Calculated properties

## α-cristobalite SiO2(101) with 4.9 single silanols per nm², band of the rock of CH3 bonded to N (mixed with the antisymmetric deformation of CH3 bonded to N; the 2nd highest in wavenumber of 4 such; one mode per cell) at the reacting site after the step O-SiMe3* + SiH(NMe2)3 → O-SiH(NMe2)2* + SiMe3(NMe2) (earlier: SiMe3(NMe2) binds at O-H and loses NMe2 as HNMe2), 1.6 nm² cell
r2SCAN+rVV10 results
remark: the product may have lower forms
share of the named motion in the band: 62 %